First-principles data

At the B2GP-PLYP-D3(BJ)//ωB97X-D3(BJ) level, the gas-phase ion-pair formation e⁻ + ZnH(NEtMe) → ZnH⁻ + NEtMe⁺ (rearranged) + e⁻ (remark: not checked against measurements) shows a 0 K thermochemical limit for the reaction of 7.49 eV.

At the r2SCAN ΔSCF on HSE06 geometries level, a Si atom (bonded to 2 O at 1.62 to 1.64 Å, 1 N at 1.72 Å and 1 Si at 2.32 Å; 0.9 Å into the amorphous Si4O5N2 from the interface) in a stack of Si<sub>4</sub>O<sub>5</sub>N<sub>2</sub>-on-silicon system with (001) substrate orientation (remark: atoms' shifts narrowly missed their lab check; one small model of the interface; the frozen core made Si's shifts 12% too large in test molecules; includes this model's interface dipole) shows a Si 2p CLS vs. mean BE inside the Si of 1.99 eV.

At the HSE06 on r2SCAN geometries level, an O atom (of a hydroxyl; neighbours In at 2.10 Å (which has 5 O), In at 2.13 Å (5 O); H at 1.014 Å; 1.01 Å from the defect) at interstitial H (charge -1; as a hydroxyl; nearest metals In at 2.4 Å, In at 2.4 Å, In at 2.5 Å, In at 2.9 Å and Ga at 3.0 Å) in amorphous multicomponent oxide with In, Ga and Zn cations in a mole ratio of 4:1:1 (remark: such values missed their lab check; a learned potential made the glass; metals trap two of the electrons, and in HSE06 such forms are almost never as stable as charge +1; includes a lasting rearrangement of the glass; the sign means little, as η is near 1) shows a C_Q (e²qQ/h) of ¹⁷O of 4.11 MHz and an asymmetry parameter η of the electric field gradient tensor of 0.69.

According to harmonic transition-state theory on optB88-vdW//rev-vdW-DF2, the reaction SiCl4* → SiCl3* + Cl* on Si-terminated tetragonal MoSi2(112) precovered with 7.3 N per nm² (1.24 nm² cell) (remark: the same calculation in rev-vdW-DF2 missed its lab check on clean surfaces' barriers; the surface itself rearranges; the layer has a lower arrangement that the search missed; may include a further rebuilding of the surface) has a log₁₀ of the forward rate constant k<sub>f</sub> (s⁻¹) at 200 °C of 4.8, a log₁₀ of the forward rate constant k<sub>f</sub> (s⁻¹) at 300 °C of 6.1 and a log₁₀ of the forward rate constant k<sub>f</sub> (s⁻¹) at 400 °C of 7.0.

At the DFT (PBEsol) level, the W-decorated (001) Σ5 twist GB in BCC Mo (solute coverage 1.01 atoms/nm²) (remark: the same calculation in r2SCAN missed its lab check; the solute's site lies off the boundary plane) shows a solute segregation energy from its most stable site in bulk Mo to the most favourable segregation site (negative for exothermic segregation) of 0.03 eV.

According to r2SCAN meta-GGA, the Ga<sub>As</sub> defect in gallium arsenide (charge -2, atom: As with 4 Ga at 2.43 to 2.49 Å, 4.0 Å from the defect) has an As Bader charge q (ground state) of -0.67 e and a defect-induced change in the Bader charge on arsenic of 0.00 e.

According to HSE06 hybrid DFT, interstitial B in zinc-blende SiGe [F-43m] (an ordered alloy, in the lowest form on its migration path) (remark: a rival form or path lies close; not checked against measurements) has a min eig(P<sub>ij</sub>), elastic dipole tensor, q = +1, E<sub>F</sub> − E<sub>VBM</sub> = 0 (positive for expansion) of 1.3 eV, an elastic dipole tensor, middle principal component, q = +1, E<sub>F</sub> at VBM, positive if the defect expands the lattice of 7.9 eV and a largest elastic dipole eigenvalue at charge +1, Fermi energy at the valence-band maximum (positive if the lattice expands) of 15.4 eV.

At the a collision-limit estimate on PBE0-D3(BJ) level, the gas-phase reaction Zr(CF3)Cl3 → ZrCl3 + CF3 (remark: not checked against measurements) shows a log10 of an upper bound on the high-pressure rate constant in s⁻¹ at 200 °C of -9.4, a log10 of an upper bound on the high-pressure rate constant in s⁻¹ at 300 °C of -4.5 and a log10 of an upper bound on the high-pressure rate constant in s⁻¹ at 400 °C of -1.0.